According to r²SCAN+rVV10//rev-vdW-DF2, the reaction AlH2(CH3)* → AlH(CH3)* + H* on Al-terminated Al3Ta(110) (remark: this method puts whole depositions too far uphill) has a reaction energy E_rxn, non-interacting separate adsorbates of 0.77 eV. According to DFT (PBEsol), a single Ta adatom on Cu(110) (remark: the same calculation in r2SCAN+rVV10 missed its lab check on metal adatoms; the adatom is metastable, as it's lower once it enters or rearranges the surface) has an E_ads (vs. isolated atom, negative = bound) of -5.929 eV. At the RPBE level, self-diffusion of aluminum along the Σ5 (210)[001] symmetric tilt boundary in fcc aluminum (remark: the same calculation in r2SCAN missed its lab check; may depend on the cell's width) shows an E_m^SIA along [1-20] for Al of 0.55 eV. According to r²SCAN+rVV10, the reaction H* + H* → H2(g) (recombinative desorption) at the two atoms of one dimer (Si-H and Si-H) on H-covered Si(001)-2×1, with one Sb atom in the nearest like top site that isn't bonded to the site (Sb without H, 2.36 nm² supercell) has a ΔE_ZPE of activation of -0.10 eV and a zero-point vibrational energy (ZPVE) correction to the reaction energy for forming the separated products of -0.16 eV. At the rev-vdW-DF2 level, the elementary step HCOO* + * → CO2* + H* on Ru(0001) shows a C-H bond length in the transition state (breaking bond) of 1.45 Å, a ν_imag of the transition state (magnitude, slab frozen) of 541 cm⁻¹, a total net Bader charge of the adsorbed species in the TS geometry of -0.84 e and a ZPE correction to the forward barrier of -0.18 eV. According to ωB97X-D3(BJ), gaseous TiCl4(PMe3) (name: tetrachloro(trimethylphosphine)titanium) has a Ti–Cl distance (center to ligand) of 2.217 Å, a distance between the titanium and phosphorus atoms of 2.555 Å, a θ_min(Cl–Ti–Cl) of 98 degrees, a maximum Cl–Ti–Cl valence angle of 118 degrees, a smallest Cl–Ti–P bond angle of 81 degrees and a maximum Cl–Ti–P valence angle of 179 degrees. At the r2SCAN meta-GGA level, the point defect Ni(Hf) in m-HfO2 (spin-polarized, total moment 1 μB at charge state +1 and 2 μB at charge state 0) (remark: the same atoms are lower as another defect; the spin is unsure; a lower electronic state was found; such values missed their lab check) shows a lattice relaxation energy in charge state +1, starting from the relaxed structure of charge state 0 of 0.76 eV, a dimensionless Huang–Rhys coupling constant S for the defect relaxing in charge state +1 from its charge 0 geometry of 16, an energy of the effective phonon mode at charge +1, 1D configuration coordinate for the +1/0 transition of 37 meV, a lattice relaxation energy in charge state 0, starting from the relaxed structure of charge state +1 of 0.92 eV, a dimensionless Huang–Rhys coupling constant S for the defect relaxing in charge state 0 from its charge +1 geometry of 21 and an energy of the effective phonon mode at charge 0, 1D configuration coordinate for the +1/0 transition of 36 meV. According to HSE06 hybrid DFT, a vacancy of O in θ-Al2O3 in C2/m (in its lowest form at each charge) (remark: the supercell may bias an open shell's anisotropy; a charge isn't stable at this strain; not checked against measurements) has a CTL (0/-1) referenced to the valence band edge, +2% in-plane biaxial strain on (001) of 6.443 eV. At the r²SCAN+rVV10 level, HfO2 in the polar orthorhombic Pca2_1 structure with Al replacing 12.5% and Ti replacing 6.25% of the cations, charge-balanced by vacancies on 3.12% of the O sites (no applied stress, one quasirandom Hf26Al4Ti2O62 supercell, single-domain homogeneous reversal, Pbcm-mediated, O crossing from one side of the cation planes to the other) (remark: the polar phase is strongly distorted) shows an average anion displacement during polarization switching, measured against the cations of 0.863 Å and a path-averaged Z* per anion of -2.04 e. At the rev-vdW-DF2 level, the reaction iPr-amd* → CH3CH(CH2)NC(CH3)NCH(CH3)CH3* + H* on Co/Si-terminated CoSi(100) (iPr-amd: N,N'-diisopropylacetamidinate) shows a C-H bond length in the transition state (breaking bond) of 1.64 Å, a ν_imag of the transition state (magnitude, slab frozen) of 561 cm⁻¹, a total net Bader charge of the adsorbed species in the TS geometry of -1.00 e and a ZPE correction to the forward barrier of -0.14 eV. At the B2GP-PLYP-D3(BJ)//ωB97X-D3(BJ) level, gaseous TaH (name: tantalum monohydride) (remark: not checked against measurements; a ground state's spin is unsure) shows a vertical first electron affinity of 0.60 eV and an adiabatic electron affinity of 0.65 eV. At the ωB97M-V//ωB97X-D3(BJ) level, gaseous Mo(NtBu)2(OH)⁻ (anion of: bis(tert-butylimido)(hydroxo)molybdenum) shows a ground state multiplicity M of 1. At the r²SCAN-D4//ωB97X-D3(BJ) level, gaseous SiH3SiH (name: silylsilylene) (remark: this method's mean absolute error is over its lab check's limit) shows a VIE of 8.64 eV. According to harmonic transition-state theory on RPBE//rev-vdW-DF2, the reaction SiH3SiHSiH3* → SiH3SiH* + SiH3* on Si-terminated tetragonal WSi2(112) (remark: no saddle, as the path falls straight to the products) has a log10 of the forward rate constant in s⁻¹ at 200 °C of 6.0, a log10 of the forward rate constant in s⁻¹ at 300 °C of 7.0, a log10 of the forward rate constant in s⁻¹ at 400 °C of 7.8 and a log10 k_b (s⁻¹ per site, unit coverages) at 300 °C of 3.0. According to RPBE + harmonic transition-state theory on rescaled r²SCAN geometries and vibrations, Br diffusing interstitially in Al1 Ni1 in #221 (p(HBr) = p(H2) = 1 bar, assuming a dilute solution and no compound formation) (remark: not checked against measurements; the small cell strains the interstitial, raising its energy; the small cell strains the saddle, raising its energy) has a log10 P (permeability in atoms/m/s, T = 100 °C) of -92.5, a log10 P (permeability in atoms/m/s, T = 400 °C) of -43.7 and a log10 P (permeability in atoms/m/s, T = 800 °C) of -21.0. At the CCSD(T)//ωB97X-D3(BJ) level, the gas-phase dissociative electron attachment e⁻ + Se(NMe2)(OH) → Se(NMe2)⁻ + OH (remark: not checked against measurements) shows a thermochemical threshold E_th(0 K) of 1.15 eV. At the r²SCAN+rVV10 level, a shorted capacitor of tetragonal (P4mm) KNbO3 (001) between SrO-ended SrIrO3(001) electrodes (17 cation planes thick, ending in NbO2, cubic perovskite SrIrO3 strained to fit the film, abrupt single-domain model) (remark: the same calculation in HSE06 missed its lab check; sensitive to the k-mesh; carriers spilled into the film in r2SCAN+rVV10, so barriers and fields reflect a pinned band edge, not the interface) shows an E_C − E_F at the interface that the polarisation points away from of 0.08 eV, a φ_Bn at the interface where P points from the film into the electrode of -0.51 eV, a Φ_p (P pointing away from the interface) of 1.90 eV and a hole barrier height for polarization directed toward the interface of 2.49 eV. At the ωB97X-D3(BJ) level, the gas-phase abstraction Pt(MeCp)(CH3)3 + OH → Pt(MeCp)(CH2)(CH3)2 + H2O shows a S(products) − S(reactants) at 298 K and 1 bar of 10.1 J/(mol K) and a ΔZPE_rxn of -3.2 kJ mol⁻¹. At the rev-vdW-DF2 level, the band of the symmetric C-H stretch of CH3 bonded to Si (3 modes per cell) at the reacting site after the step C-H* + SiMe3(NMe2) → C-SiMe3* + HNMe2 on H-passivated diamond(111) with a single H on each top-layer C (cell covering 0.9 square nanometres) (remark: the product may have lower forms) shows a ⟨d⟩ of the stretching bonds of 1.104 Å. According to RPBE, interstitial C at the (101) twin boundary in MnP-type NiSi (0.99 solute atoms per nm²) (remark: not checked against measurements; a lower structure may exist) has a segregation energy from the same sort of site in bulk NiSi (negative if bound) at the most stable site of -1.15 eV. At the optB88-vdW//rev-vdW-DF2 level, SiH3CH2CHCH2(ads) → SiH2CH2CHCH2(ads) + H(ads) on Si-terminated CoSi2(111) (remark: the same calculation in rev-vdW-DF2 missed its lab check) shows an E_a from the adsorbed reactant of 0.56 eV and an apparent activation barrier, referenced to the gas-phase reactant of -0.04 eV. At the HSE06 hybrid DFT level, Ca5 Pd2 in #15 (structure optimized with r2SCAN, axes chosen so that a > c > b) shows a Fermi velocity averaged over the Fermi surface of 5.23 ×10⁵ m/s. At the transition-state theory on ωB97M-V//r²SCAN+rVV10 level, the reaction O-[C3H9Si]* + MoO2Cl2 → O-MoO2Cl* + [C3H9Si]Cl at a full inhibitor layer of (diethylamino)trimethylsilane (bound by SiMe3(NEt2) + H* → SiC3H9* + C4H11N; 2.8 per nm²), less one molecule per cell, on amorphous SiO2 with 4.1 OH per nm² (1.45 nm² cell, gas at 10 Pa) (remark: not checked against measurements; one patch of a glass that a learned potential made; the slab has a lower form; with estimated vibrations) shows a log10(k/s⁻¹) from the adsorbed state at 400 °C of 2.1. According to r²SCAN+rVV10, the etch step (*Ge)2GeF2 → the surface without it + GeF2(g) (GeF2 leaving; once the site has reacted with 1 F2) on Si0.5Ge0.5(100) 2×1 with a single F bonded to each dimer atom (simulation cell with a 1.22 nm² cross-section parallel to the surface) (remark: one random arrangement of the alloy) has a ZPE correction to E_a of -0.06 eV and a zero-point energy correction to the reaction energy, products separated of -0.08 eV.